Formula & Symmetry & Case & Method & Remark & Result \\
\hline
4H-SiC & P6$_3$mc, hexagonal & complex formed by an interstitial fluorine atom and beryllium incorporated on the silicon sublattice, ground-state configuration in each charge state & HSE06 & it may have changed its form; not checked against measurements & Fermi level above E$_V$ at which the stable charge state changes between 0 and -1, for the lowest-energy defect orientation at +1% strain under uniaxial stress along [100] 1.068 eV \\
acidic Si–O hydrolysis (cluster: Si(OSiH$_3$)F$_2$-OSiH$_3$, model for: SiO$_2$, etchant: aq. H$_3$O⁺) & - & +1 explicit H2O, [etchant] = 1 M, associative route & LC-ωPBE-D3(BJ)/SMD//B3LYP-D4 & this method missed its lab check; the change with temperature is unreliable; with so few waters the barrier may be far off & common logarithm of the transition-state theory (TST) rate per bond per second in 1 molar etchant at 80 °C -4.0; common logarithm of the transition-state theory (TST) rate per bond per second in 1 molar etchant at 160 °C -2.5 \\
IrO2 & P42/mnm & I trapped at a vacancy of Ir, I next to 6 O, including the vacancy's formation, I taken from I2 gas, removed Ir referred to the pure element & RPBE on rescaled r2SCAN geometries & not checked against measurements & heat of solution without zero-point correction 3.79 eV; solution energy including r2SCAN zero-point energy 3.82 eV \\
β-Ga2O3 & C2/m & Zn on Ga's site next to interstitial Li, charge +1, spin 1/2, on the Ga site with 4 O at a mean 1.84 Å, about C1 symmetry, nucleus: Ga with 4 O at 1.82 to 1.89 Å, 3.24 Å from the atom with the most spin & HSE06 & - & e²qQ/h for ⁶⁹Ga 24.7 MHz; EFG asymmetry (V$_{xx}$ − V$_{yy}$)/V$_{zz}$ 0.80; Voronoi atomic spin population ρ -0.003 electrons; l = 0 projected spin population in the atom's PAW sphere -0.002 electrons; atomic p spin population ρ$_p$ (PAW sphere) -0.003 electrons; d-orbital spin population in the atom's PAW sphere 0.002 electrons \\
reaction Ni(iPr-amd)2* → Ni(iPr-amd)* + iPr-amd* on Al/Ni-terminated NiAl(110) precovered with 12.2 Al per nm² & - & 1.64 nm² cell, iPr-amd: N,N'-diisopropylacetamidinate & harmonic transition-state theory on optB88-vdW//rev-vdW-DF2 & the same calculation in rev-vdW-DF2 missed its lab check on clean surfaces' barriers; the surface itself rearranges; the saddle has no imaginary mode on a rigid slab; may be too fast, as any rise to the separated fragments isn't counted & base-10 logarithm of the forward reaction rate constant in s⁻¹ at 200 °C 10.3; base-10 logarithm of the forward reaction rate constant in s⁻¹ at 300 °C 10.6; base-10 logarithm of the forward reaction rate constant in s⁻¹ at 400 °C 10.9 \\
Si(111) with a monolayer of H (one on each outermost Si atom) & - & etch step (*Si)3Si• + IF5(g) → (*Si)3SiF + IF4(g) (the dangling bond taking F from IF5), cell area 1.15 nm² & rev-vdW-DF2//r2SCAN+rVV10 & not checked against measurements; a state is metallic, and so sensitive to the k-mesh & energy of the adsorbed products relative to the separated reactants -2.72 eV; desorption energy E$_{des}$ of the volatile product 0.80 eV \\
V_O with added F near the a-Al$_2$O$_3$/a-SiO$_2$ interface & - & distance from interface 1 into the amorphous SiO$_2$: 0.5 Å & HSE06 & one site in one model & net spin magnetic moment in charge state -1 0.00 Bohr magnetons; nearest-neighbor distance of the F atom, to Si, charge state -1 1.567 Å; IAO partial charge on F (charge state -1) -0.50 e \\
Al(C$_2$H$_5$)Cl$_2$(ads) → Al(C$_2$H$_5$)Cl(ads) + Cl(ads) on Al-terminated Ni$_2$Al$_3$(10-11) & - & - & rev-vdW-DF2 & - & Al–Cl distance in the transition state, breaking bond 3.42 Å; imaginary frequency of the transition state (magnitude, rigid slab) 69 cm-1; net Bader charge of the adsorbate at the transition state -1.46 e; zero-point vibrational energy correction to the forward reaction barrier -0.02 eV \\
the aqueous oxidation of the In-P bond of In(OH)2(H2O)-PH2 (a cluster model of InP) by H2O2 & - & no further explicit waters, etchant at 1 mol/L, multistep oxidation & DLPNO-CCSD(T)/CBS//B3LYP-D4 plus ωB97M-V/SMD solvation & this method missed its lab check; includes the metal's uptake of water; the metal may hold too few waters & G$_{rel}$ of the product complex (25 °C, reference: infinitely separated reactants) -330.5 kJ/mol \\
monoclinic HfO$_2$ & P2$_1$/c, monoclinic & complex formed by calcium incorporated on the hafnium sublattice and carbon incorporated on the oxygen sublattice, ground-state configuration in each charge state & r2SCAN & the pair may not be bound; the supercell may bias an open shell's anisotropy; not checked against measurements & algebraically smallest eigenvalue of P$_{ij}$, the elastic dipole tensor, in the -3 charge state with E$_F$ at the valence-band edge (positive if the crystal expands) 14.7 eV; intermediate principal double-force moment of the defect (elastic dipole, positive = expansive), charge -3, Fermi level at the top of the valence band 20.3 eV; largest elastic dipole eigenvalue at charge -3, Fermi energy at the valence-band maximum (positive if the lattice expands) 29.3 eV \\
Si-O bond-breaking step in the wet etch of SiF$_3$-OAl(OH)$_2$(H$_2$O) (cluster model of Al silicate) by aqueous F⁻ & - & 3 additional explicit water molecules, 1 M etchant, associative mechanism & ωB97M-V/SMD//B3LYP-D4 & this method missed its lab check; in ωB97M-V/SMD it lies below a neighboring minimum, so is no barrier from that side; includes the metal's uptake of water; the metal may hold too few waters; forms with a further bridge, which can be much lower, were left out & G(TS4) − G(separated reactants) for H transfer at 25 °C -26.5 kJ/mol \\
Al & Fm-3m, cubic & Mn-H pair (Mn on Al's site and interstitial H), 108-site supercell, pair separation 4.36 Å, 1 common host neighbor, H coordinated by 4 Al & PBEsol on rescaled r2SCAN geometries & not checked against measurements & E$_b$ (positive if bound) 0.001 eV \\
aluminum arsenide AlAs & - & iron incorporated on the aluminum sublattice, ground-state configuration in each charge state & r2SCAN & not checked against measurements & Ω$_{rel}$ at q = 0 -0.8 Å^3; biaxial strain coefficient of the formation energy, (001) plane, tensile strain positive, charge state q = 0 4 meV/%; ∂E$_{form}$/∂ε for [110] uniaxial loading with free lateral relaxation, tensile strain positive, charge 0 2 meV/% \\
amorphous multicomponent oxide with In, Ga and Zn cations in a mole ratio of 2:2:1 & - & Zn atom (neighbours O at 1.85, 1.93, 2.03 and 2.15 Å; nearest metal Ga at 2.71 Å; 2.89 Å from the defect) at interstitial H (charge +1; as a hydroxyl; nearest metals In at 2.7 Å, Zn at 2.9 Å, In at 3.0 Å, Zn at 3.0 Å and In at 3.0 Å) & LAK ΔSCF on r2SCAN geometries & not checked against measurements; a learned potential made the glass; includes a lasting rearrangement of the glass; without the cell's charged background, about 0.2 eV higher per unit of positive charge & Zn 2p binding energy relative to the average for zinc in the defect-free film 0.44 eV \\
(0001)-oriented β-Si$_3$N$_4$ with 6.0 NH$_2$ and 6.0 NH surface species per nm² & - & band of the rock of NH2 bonded to Si (3 modes per cell) at the reacting site after the step N-H* + Hf(MeCp)2Me(OMe) → N-Hf(MeCp)2(OMe)* + CH4, 1.5 nm² surface cell & PBEsol & not checked against measurements; the product may have lower forms & infrared intensity I$_⊥$ (per cell, field perpendicular to the surface plane) 1.3 km/mol \\
Pt(111)/a-ZrO$_2$/Pt(111) & - & O atom (bonded to 1 Pt at 2.05 Å and 2 Zr at 2.07 to 2.14 Å; 2.1 Å into the amorphous ZrO2 from the electrode's outer plane) in a stack & r2SCAN & one small model of the interface & ground-state QTAIM charge of O -1.16 e; number of extra electrons on the core-ionised atom in bands within approximately 1 eV of the Fermi level -0.03 \\
the reaction H2* + I* → HI* + H* on Si-terminated ZrSi2(021) (axes c < a < b) & - & - & harmonic transition-state theory on RPBE//rev-vdW-DF2 & - & log10 of the forward rate constant in s⁻¹ at 200 °C, per site at unit coverages -0.9; log10 of the forward rate constant in s⁻¹ at 300 °C, per site at unit coverages 1.4; log10 of the forward rate constant in s⁻¹ at 400 °C, per site at unit coverages 3.1; log10 of the reverse rate constant in s⁻¹ at 300 °C, per site at unit coverages 8.7 \\
amorphous Al$_2$O$_3$ with 7.2 F atoms/nm² & - & C atom (bonded to 3 H and C; one of 2 alike) of intact adsorbed iPrOH, θ = 0.90 nm⁻² & PBEsol ΔSCF on r2SCAN+rVV10 geometries & not checked against measurements; one small patch, and a learned potential made the glass; the surface is metastable, as it has a lower form & core-level C 1s binding-energy shift relative to C bonded to 3 H and C in gaseous iPrOH, a mean over 2 such atoms 0.79 eV \\
amorphous In-Ga-Zn oxide (In:Ga:Zn = 3:1:1) & - & Ga atom (bonded to 4 O; to 5 O without the defect; 2.44 Å from the defect) at an O vacancy (charge 0; the missing O was bonded to 1 In and 2 Ga; nearest metals In at 1.5 Å, Ga at 1.6 Å, Ga at 2.4 Å, Zn at 2.7 Å and In at 3.4 Å) & r2SCAN & not checked against measurements; a learned potential made the glass; with the core hole its sign may differ & ΔE$_B$(Ga 1s, initial state) with respect to the pristine-film Ga average 0.02 eV; change in the atom's initial-state Ga 1s binding energy on introducing the defect 0.20 eV \\
V_Ga near the interface of an Al$_2$O$_3$ layer on the As-terminated In$_{0.5}$Ga$_{0.5}$As(001) surface & - & 5.4 Å into the In0.5Ga0.5As from interface 1, the upper As-terminated (001) face of In0.5Ga0.5As against Al2O3, at a site bonded to 4 As, Fermi level at the VBM of In0.5Ga0.5As, against α-Ga & r2SCAN & one site in one model; the defect moves or rebonds away from this site; not checked against measurements & defect formation energy in charge state +3 3.08 eV; defect formation energy in charge state +2 2.95 eV; defect formation energy in charge state +1 2.46 eV \\
splitting of surface-bound MoOBr$_2$ into adsorbed MoOBr and one bromine adatom on the silicon-terminated (110) face of Mo$_3$Si precovered with 11.8 oxygen atoms per square nanometer & - & supercell area of 1.35 nm² & harmonic transition-state theory on r2SCAN+rVV10//rev-vdW-DF2 & the same calculation in rev-vdW-DF2 missed its lab check on clean surfaces' barriers; the surface itself rearranges; the layer rearranges into a higher form than its reference, and a lower one may exist; the layer has a lower arrangement that the search missed; the saddle has no imaginary mode on a rigid slab & base-10 logarithm of the forward reaction rate constant in s⁻¹ at 200 °C 10.0; base-10 logarithm of the forward reaction rate constant in s⁻¹ at 300 °C 10.4; base-10 logarithm of the forward reaction rate constant in s⁻¹ at 400 °C 10.7 \\
NH-decorated S vacancy near the interface of amorphous SiO$_2$ on a MoS$_2$ monolayer & - & 1.5 Å from interface 1, on the MoS$_2$ monolayer side & HSE06+D3(BJ) & one site in one model; not checked against measurements & passivation reaction energy (negative if exothermic) exchanging atoms with N2 molecules and H2 molecules (Fermi level at mid-gap of monolayer MoS2) -3.06 eV; passivation reaction energy (negative if exothermic) from NH3, releasing H2 (Fermi level at mid-gap of monolayer MoS2) -1.94 eV \\
titanium nitride TiN & Fm-3m, cubic & Cr$_\text{i}$ diffusion & r2SCAN & - & Bader charge on Cr at the saddle point 0.69 e; Cr magnetic moment at the saddle point 0 Bohr magnetons; relaxation volume ΔV$_{rel}$ at the transition state 17.2 Å^3; closest Cr-N contact in the saddle-point configuration 1.82 Å; closest Cr-Ti contact in the saddle-point configuration 1.87 Å \\
bare Mo(110) & - & band of the C-H stretch of CH3 bonded to Mo and Si (the highest in wavenumber of 3 such; 2 modes per cell) at the reacting site before the step F* + SiMe3* → SiMe3F (earlier: SiMe3F dissociates at its bond to F), 1.1 nm² cell & r2SCAN+rVV10 & not checked against measurements & infrared intensity I$_⊥$ (per cell, field perpendicular to the surface plane) 6.2 km/mol \\
CH$_3$OH(ads) → CH$_3$(ads) + OH(ads) on EtCp-precovered Rh(211) (1.7 (EtCp) per nm²) & - & supercell area of 1.78 nm² & optB88-vdW//rev-vdW-DF2 & the same calculation in rev-vdW-DF2 missed its lab check on clean surfaces' barriers; a lower path, on which other bonds change too, may exist & intrinsic activation energy of the surface step, from the adsorbed reactant 1.49 eV; reverse activation barrier from the separately adsorbed products 2.36 eV; TS energy vs. gas-phase reactant 0.68 eV \\
zircon-type ZrSiO$_4$ & - & interstitial manganese atom & r2SCAN with HSE06 band edges & a lower state may be missing; less sure for a partly filled d or f shell; an unsure finite-size correction; the host's gap may be too narrow & trap level E$_t$ − E$_v$ (3+/4+) 1.12 eV; trap depth E$_c$ − E$_t$ (3+/4+) 5.33 eV; trap level E$_t$ − E$_v$ (2+/3+) 2.12 eV; trap depth E$_c$ − E$_t$ (2+/3+) 4.33 eV \\
amorphous In-Ga oxide (In:Ga = 1:2) & - & Ga atom (bonded to 4 O; 3.03 Å from the defect) at an O vacancy (charge 0; the missing O was bonded to 2 In and 1 Ga; nearest metals In at 1.6 Å, Ga at 1.8 Å, In at 2.7 Å, Ga at 3.0 Å and Ga at 3.3 Å) & HSE06 on r2SCAN geometries & such values missed their lab check; a learned potential made the glass & C_Q(⁷¹Ga) 25.1 MHz \\
clean InP(110) slab & - & Cl atom (in ClH2Si; bonded to Si) of reacted SiH2Cl2 (split into ClH2Si (on P) and Cl (on In)), θ = 0.68 nm⁻² & PBEsol ΔSCF on r2SCAN+rVV10 geometries & its lab check passed, but had no case like this; other products may be lower & Cl 2p3/2 binding energy (referenced to the vacuum level of the adsorbate-free surface, calibrated to one measured line) 204.81 eV \\
reaction NiCl2* → NiCl* + Cl* on Ni-terminated δ-Ni2Si(100) (axes b < a < c) precovered with 5.7 Cl per nm² & - & supercell area of 1.05 nm² & RPBE//rev-vdW-DF2 & this method puts whole depositions too far uphill; an adsorbed state may be short-lived; it may split as it lands & reaction energy with each species adsorbed separately -0.18 eV \\
wurtzite Al$_{0.67}$Sc$_{0.33}$N(0001) film sandwiched between Ti-terminated TiN(111) electrodes under short-circuit conditions & - & 8 cation planes thick, ordered alloy with zigzag chains of the rarer cation, rock-salt TiN strained to fit the film, abrupt single-domain model, polarized from bottom to top, with one added N atom in the layer of cation plane 2 from the bottom, one per 55 Å², neutral cell & PBEsol on r2SCAN+rVV10 geometries & not checked against measurements; the electrode is strained by up to 5.6% & formation energy of the added N, relative to N$_2$ at 0 K, uncorrected 1.45 eV \\
a free-standing (001) film of 6 cation layers cut from monoclinic (P21/c) ZrO2 & - & 2×1 cell, bare, doped with 1 Zn for Zr and 1 O vacancy per 54 Å² cell, dopants in the outermost cation layer & PBEsol on r2SCAN+rVV10 geometries & the same calculation in r2SCAN+rVV10 missed its lab check; the doped film is only metastable with the dopants in the middle & Zn dopant segregation energy from the center of the film (negative favors segregation) -1.630 eV per Zn \\
gaseous SiMe2(NC4H8) & - & name: dimethyl(pyrrolidino)silicon & G0W0@ωB97X-D3(BJ)//ωB97X-D3(BJ) & not checked against measurements & ionisation energy of occupied level 13, counted from the highest, degenerate levels grouped 14.8 eV; ionisation energy of occupied level 14, counted from the highest, degenerate levels grouped 15.0 eV; ionisation energy of occupied level 15, counted from the highest, degenerate levels grouped 16.5 eV; ionisation energy of occupied level 16, counted from the highest, degenerate levels grouped 17.2 eV; ionisation energy of occupied level 17, counted from the highest, degenerate levels grouped 19.2 eV; ionisation energy of occupied level 18, counted from the highest, degenerate levels grouped 19.4 eV \\